Task: estimate the HSE06 on r2SCAN geometries result for an H atom (neighbours Ga at 1.58 Å (which has 3 O), In at 2.23 Å (4 O); nearest O at 2.29 and 2.47 Å) at an O vacancy holding one H (charge 0; as H on metal; the missing O was bonded to 2 In, 1 Ga and 1 Zn; nearest metals In at 2.0 Å, In at 2.1 Å, In at 2.5 Å, Zn at 2.6 Å and Ga at 3.2 Å) in amorphous multicomponent oxide with In, Ga and Zn cations in a mole ratio of 3:1:1 (remark: a learned potential made the glass; this form is never the stable one in HSE06).
Answer: s contribution to the local spin moment in the PAW sphere 0.011 electrons

Q: What does HSE06 give for an O vacancy holding one H in amorphous In-Zn oxide (In:Zn = 1:1) (mean over sites) (remark: a learned potential made the glass; not checked against measurements; the RPA puts such levels lower in energy; leaves out sites that trap nothing, so probably too deep for the whole film; some of its traps are shallow in r2SCAN, and may ionise in a larger cell)?
A: The (1+/1−) CTL below the CBM is -1.08 eV and the energy separation EC − ET for the +1/-1 transition, each charge state having made any downhill hop is -1.19 eV.

Q: What does optB88-vdW//rev-vdW-DF2 give for Hdmpd adsorbed on Ru(0001) (Hdmpd: 2,4-dimethyl-1,3-pentadiene) (remark: the same calculation in rev-vdW-DF2 missed its lab check on binding energies)?
A: The ΔG of adsorption at 200 °C and a pressure of 10 Pa, harmonic adsorbate model is -0.91 eV, the ΔG of adsorption at 300 °C and a pressure of 10 Pa, harmonic adsorbate model is -0.60 eV and the ΔG of adsorption at 400 °C and a pressure of 10 Pa, harmonic adsorbate model is -0.30 eV.

Q: What does HSE06 give for aluminum-site zinc in Al7ScN8 in Cm, #8 (atomically ordered alloy, substitution at the 2a Wyckoff site, 4 neighbouring N atoms, average site–N distance 1.91 Å) (remark: not checked against measurements)?
A: The spectral width of the emission at room temperature (e⁻ capture, initial q = 0) is 0.53 eV.

Q: What does ωB97M-V/SMD//B3LYP-D4 with 12 explicit outer waters plus a DLPNO-CCSD(T) correction found without them give for the aqueous equilibrium [Ga(H2O)6]³⁺ + NH2OH ⇌ [Ga(NH2OH)(H2O)5]³⁺ + H2O (ligand, in any protonation state: hydroxylamine) (remark: the same calculation in ωB97M-V/SMD missed its lab check; the method's mean absolute error on like measurements is 2.3 log units)?
A: The base-10 logarithm of the binding constant K at 25 °C is 3.2.

Q: What does HISS give for one added water molecule (whole or as two hydroxyls) in amorphous InGaZnO4 (cooled at 270 K/ps) (at a site beside a void where it rests at charge 0 as two hydroxyls, with O bonded to Ga at 1.85 Å, In at 2.09 Å, and O bonded to Zn at 1.96 Å, Zn at 2.01 Å, Zn at 2.15 Å) (remark: a learned potential made the glass; not checked against measurements, and a related check on crystals missed; one site in one model)?
A: The energy of the dissociated state (two OH groups) relative to the molecular state is -1.51 eV.

Task: estimate the r2SCAN result for P21/c HfO2 with 9.38% of the cations replaced by Y and 9.38% by P (unstressed, disorder represented by a single Hf26Y3P3O64 quasirandom cell).
Answer: one third of the trace of the static dielectric tensor at fixed strain 18.0, smallest principal component of the clamped static dielectric tensor 15.2, intermediate principal low-frequency dielectric constant at constant strain, ionic plus electronic 16.1 and maximum principal static dielectric constant, strain-clamped 22.8

Task: estimate the ωB97M-V//ωB97X-D3(BJ) result for the RhCl + OH dissociation channel of the isolated RhCl(OH) molecule (remark: not checked against measurements).
Answer: bond dissociation energy at 0 K 2.91 eV

Task: estimate the HSE06 ΔSCF on r2SCAN geometries result for a Ga atom (neighbours O at 1.83, 1.84, 1.85 and 1.86 Å; nearest metal Ga at 3.05 Å; 2.5 Å from the defect) at interstitial H (charge +1; as a hydroxyl; nearest metals Ga at 2.3 Å, Ga at 2.4 Å, Ga at 2.5 Å, Ga at 2.5 Å and Ga at 3.1 Å) in amorphous Ga-Zn-O with Ga:Zn = 5:1 (remark: not checked against measurements; a learned potential made the glass; without the cell's charged background, about 0.2 eV higher per unit of positive charge).
Answer: EB(Ga 2p) − ⟨EB(Ga 2p, defect-free film)⟩ 0.37 eV

Q: What does ωB97M-V//ωB97X-D3(BJ) give for the gas-phase ligand exchange Pt(MeCp)(CH3)3 + SiH3N(CH3)2 → Pt(N(CH3)2)(MeCp)(CH3)2 + SiH3CH3 (remark: not checked against measurements)?
A: The activation enthalpy ΔH‡ at 298 K for the singlet pathway from isolated reactants is 178.6 kJ/mol.

Task: estimate the r2SCAN+rVV10 result for alpha-MoSi2 in I4/mmm.
Answer: change in equilibrium volume relative to rev-vdW-DF2 -1.9 %

Task: estimate the r2SCAN-D4//ωB97X-D3(BJ) result for the gas-phase oxidative addition Rh(acac) + Si2H6 → Rh(SiH3)2(acac) (acac: acetylacetonate) (remark: the same calculation in ωB97M-V missed its lab check on activation energies; a ground state's spin is unsure; one step's saddle wasn't found in DFT).
Answer: TS enthalpy at 298 K relative to separated reactants (singlet pathway, step 2 of 2) -278.1 kJ/mol

Task: estimate the harmonic transition-state theory on optB88-vdW//rev-vdW-DF2 result for CH3C(O)O(ads) → CH2C(O)O(ads) + H(ads) on the Co(0001) surface (remark: the same calculation in rev-vdW-DF2 missed its lab check on barriers).
Answer: 200 °C forward rate constant, log10(k/s⁻¹) -0.7, 300 °C forward rate constant, log10(k/s⁻¹) 1.5, 400 °C forward rate constant, log10(k/s⁻¹) 3.0 and log10(k_rev/s⁻¹) at 300 °C, per site at unit coverages 6.9

Q: What does HSE06 give for one N atom replacing one O atom in amorphous In-Ga-Zn oxide (In:Ga:Zn atomic ratio 2:3:1) (on O site, pre-defect bond distances to Ga/In/In = 1.87/2.12/2.14 Å, EC − EF = 0, w.r.t. ½N2 and ½O2) (remark: a learned potential made the glass; not checked against measurements, and a related check on crystals missed; one site in one model)?
A: The defect formation energy, q = +1 is 5.22 eV and the defect formation energy, q = -1 is 3.82 eV.

Q: What does r2SCAN+rVV10//rev-vdW-DF2 give for the reaction CHCCHCCH* → CHCCH* + CHC* on Al-terminated RuAl(100) (remark: not checked against measurements)?
A: The energy of reaction with all species adsorbed separately is 1.30 eV.

Q: What does r2SCAN give for the IrAl(110) (CsCl-type) / TaN(111) (rock-salt, 7 atomic layers, Ta-terminated) / IrAl(110) (CsCl-type) stack (bottom-to-top order, 8:12:8 commensurate interface supercell (surface cells per layer), max. strain 3.2%, layer-to-layer twist of close-packed rows 7°, then 7°) (remark: an idealized interface; a layer is distorted or partly rebuilt)?
A: The interlayer spacing at the bottom IrAl/TaN interface is 2.36 Å, the shortest Al-N distance across the bottom TaN/IrAl interface is 3.61 Å, the shortest Al-Ta distance across the bottom TaN/IrAl interface is 2.59 Å, the shortest Ir-N distance across the bottom TaN/IrAl interface is 3.67 Å and the shortest Ir-Ta distance across the bottom TaN/IrAl interface is 2.64 Å.

Q: What does binary-encounter-Bethe (BEB) theory on Hartree-Fock orbitals with an ωB97M-V threshold give for gaseous Ni(CO)2(PF3) (name: dicarbonyl(trifluorophosphine)nickel) (remark: not checked against measurements; its ionization threshold is unsure; Hartree-Fock's electronic state may differ from DFT's)?
A: The k_ion (Maxwellian electrons, kBT = 2 eV) is 1.7e-16 m³/s, the k_ion (Maxwellian electrons, kBT = 3 eV) is 1.3e-15 m³/s, the k_ion (Maxwellian electrons, kBT = 5 eV) is 8.9e-15 m³/s and the k_ion (Maxwellian electrons, kBT = 10 eV) is 5.7e-14 m³/s.

Q: What does r2SCAN with semicore states give for a Ga atom (bonded to 5 O at 1.84 to 2.27 Å) in amorphous In-Ga-O with In:Ga = 1:2 (melt-quench model no. 1, without defects) (remark: such values missed their lab check; a learned potential made the glass)?
A: The C_Q(⁷¹Ga) is 17.1 MHz.

Task: estimate the PBEsol on r2SCAN geometries result for the model's 4 O atoms bonded to three Hf and one Al in the amorphous HfO2 in a stack of Ti3AlC(001)/a-HfO2/Ti3AlC(001) MIM structure (remark: atoms' shifts narrowly missed their lab check; one small model of the interface; the stack's own moments are left out; the shift's zero is unsure by a few tenths of an eV).
Answer: O 1s ΔBE (initial state, mean) vs. the a-HfO2 average at 3–5.5 Å from the metal 0.10 eV, minimum initial-state O 1s core-level shift relative to the mean line in amorphous HfO2 3 to 5.5 Å from the metal -0.20 eV and highest oxygen 1s core-level binding-energy shift (initial state) from the average over the amorphous HfO2 region 3 to 5.5 Å from the metal 0.40 eV

Task: estimate the RPBE//rev-vdW-DF2 result for the reaction Ti(N(CH3)2)3(Cp)* → Ti(N(CH3)2)3* + (Cp)* on Al-terminated γ-TiAl(110) (remark: no saddle, and the path may rise further; the reactant is unbound in this method, so this means little).
Answer: maximum energy along the proposed reaction path, relative to the adsorbed reactant 0.90 eV

Q: What does HSE06 give for carbon-site aluminum in 4H-SiC (ground-state configuration in each charge state) (remark: the same atoms are lower as another defect; not checked against measurements)?
A: The relaxation volume (charge state -1, electron reservoir at the VBM) is 19.7 Å3, the relaxation volume in charge state -1 with the Fermi level at the conduction band minimum is 19.4 Å3, the gradient of formation energy against tensile biaxial strain, (001) plane, charge -1, p-type limit (EF at VBM) is -469 meV/% and the strain derivative of the defect formation energy under uniaxial tension along [100], charge state -1, Fermi level at the VBM is -186 meV/%.

Q: What does ωB97M-V//ωB97X-D3(BJ) give for the gas-phase ion-pair formation e⁻ + NbS → Nb⁺ + S⁻ + e⁻ (remark: not checked against measurements; unsure, as CCSD(T) disagrees; an atom's spin-orbit lowering may be too small)?
A: The thermodynamic threshold energy at 0 K is 9.63 eV.

Q: What does transition-state theory on r2SCAN+rVV10 give for tetrakis(dimethylamido)hafnium adsorbed on a full inhibitor layer of dichlorodimethylsilane (bound by SiMe2Cl2 + H* → SiC2H6Cl* + HCl; 2.8 per nm²), less one molecule per cell, on amorphous SiO2 with 4.1 OH/nm² (1.45 nm² of surface per supercell) (remark: not checked against measurements; one patch of a glass that a learned potential made; the slab has a lower form; with estimated vibrations)?
A: The Arrhenius parameter Ea of molecular desorption at 250 °C is 0.70 eV, the log₁₀ of the Arrhenius prefactor for desorption of the intact molecule, in s⁻¹, at 250 °C is 19.1, the log10 of the molecular desorption rate constant in s⁻¹ at 150 °C is 10.7 and the log10 of the molecular desorption rate constant in s⁻¹ at 250 °C is 12.4.

Task: estimate the LDA result for sphalerite-type AlN with Ca and Hf occupying 4.17% and 4.17% of the cation sublattice, respectively (unstressed, disorder represented by a single Al44Ca2Hf2N48 quasirandom cell) (remark: not checked against measurements).
Answer: a-axis length 4.398 Å